Computed values

compound & symmetry & theory & rigidity modulus [GPa] & modulus of elasticity in tension [GPa] \\
\hline
HfNa$_{2}$O$_{3}$ & C2/m, monoclinic & r2SCAN & 62 & 153 \\
VAl$_{2}$Te$_{4}$ & R$\bar{3}$m, rhombohedral & r²SCAN+rVV10 & 18 & 45 \\